When KCaCl3 [Pnma, no. 62] is calculated with r2SCAN+rVV10, the B_0 is 27 GPa. We ran r²SCAN on the (102) surface of Mg3MnTe4 [I-42m] and found that its ionization energy is 5.79 eV.